DFT results

Calculations on Au$_2$CuPt$_6$La$_3$ (C2/m, no. 12) with PET-OMat-S (machine-learned potential) yield a Debye temperature Θ$_D$ from the average sound velocity of 151.2 K.

Calculations on Rb$_4$SiCN$_4$ (C2/m, no. 12) with GGA-PBEsol yield a Debye temperature Θ$_D$ from the average sound velocity of 205.0 K.

Calculations on AlIn$_2$NAs$_2$ (P3m1, no. 156) with HSE yield a Debye temperature Θ$_D$ from the average sound velocity of 302.3 K.

With GGA-PBEsol, we obtain for Sc4PAsSb2 (P2/m) a Debye temperature Θ$_D$ from the average sound velocity of 354.3 K.